Simulation summary

Within DFT (r2SCAN), an O atom (of a hydroxyl; neighbours Zn at 1.99 Å (which has 5 O), Ga at 2.01 Å (5 O), Zn at 2.25 Å (4 O); H at 0.989 Å; 0.99 Å from the defect) at interstitial H (charge +1; as a hydroxyl; nearest metals Ga at 2.5 Å, Zn at 2.5 Å, Zn at 2.7 Å, Ga at 2.7 Å and Ga at 2.8 Å) in amorphous InGaZnO4 (remark: such values missed their lab check; a learned potential made the glass; includes a lasting rearrangement of the glass) is found to have a quadrupole coupling C_Q of ¹⁷O of -4.82 MHz and a field-gradient asymmetry η of 0.80.